First-principles data

Compound; Space group; Case; Theory; Remark; Result; lab value
CaMgCu; No. 14; -; DFT-HSE06; -; DOS within ~0.4 eV of EF 0.471 states/eV per atom; -
Ru3CuAl4; P4/mmm; neutral Ru vacancy (site 1 of 3), 32-atom cell, from the pure elements; DFT-HSE06; doubtful: it includes the strain energy of another functional's geometry; formation energy 1.63 eV; -
ZnGeO3; Pnma; (001) surface, 7.5 Å film; DFT-r2SCAN; -; theoretical Eg (direct) 2.017 eV; -
zinc-blende CdS; -; -; DFT-PBEsol; -; "longitudinal sound velocity vl (polycrystalline) 4.196 km/s; polycrystalline transverse sound velocity 1.896 km/s; Debye temperature derived from elastic moduli 218.3 K"; "CdS (P63mc): transverse speed of sound 1.76 km/s; CdS (hexagonal, point group 6mm, P63mc): longitudinal speed of sound 4500 m/s (single crystal, extensional mode); CdS (wurtzite, P63mc): Debye temperature 219.32 K (from elastic constants)"
Ga6P5As; No. 157; C_P (site 1 of 2), substitution level 1/15; r²SCAN+D3(BJ); doubtful; ΔE_sub 2.77 eV; -
Mg8Pd2Sn3; No. 65; Vac_Mg (q = 0) (7-fold site), 26-atom cell, chemical potentials of the pure elements; SCAN; doubtful: it includes the strain energy of another functional's geometry; formation energy 1.41 eV; -
Pb3CdS4(100) slab; No. 44; t_film = 8.1 Å; DFT-r2SCAN; -; electron affinity χ 3.20 eV; -
Sr3Ca3HfO8; No. 12; -; DFT-PBEsol; -; "mean electronic dielectric constant ε∞ 3.671; static refractive index n(0) averaged over directions 1.916"; -